Within DD-PBE0 on HSE06 geometries, Cr replacing Al in AlN (aluminum nitride) (charge 0, spin 3/2, about Cs symmetry, nucleus: Al with 4 N at 1.88 to 1.89 Å, 3.05 Å from the atom with the most spin) (remark: the isotropic part lacks core polarization) is found to have a ²⁷Al isotropic hyperfine coupling constant of 5.18 MHz and a b(²⁷Al) = (A∥ − A_iso)/2 of 0.81 MHz.
An O vacancy defect complexed with N replacing O in theta-Al2O3 (charge 0, spin 1/2, on the O site with 3 Al at a mean 1.83 Å and the O site with 4 Al at a mean 1.93 Å, about Cs symmetry, nucleus: O with 3 Al at 1.75 to 1.87 Å, 3.41 Å from the atom with the most spin, mean of 2 alike) was studied in r²SCAN on HSE06 geometries (remark: this charge is never the stable one; in a test radical the isotropic part was over 25% off the all-electron value), where its isotropic ¹⁷O hyperfine constant A_iso equals -9.15 MHz and its anisotropic part b of the ¹⁷O hyperfine interaction (A∥ = a_iso + 2b) equals -2.28 MHz.